Computed values

Compound & Space group & Theory & Remark & Maximum zone-center phonon frequency (no LO-TO splitting) [cm-1] \\
\hline
Li2SiSSe2 & Cmc21 & r²SCAN & without LO-TO splitting & 480 \\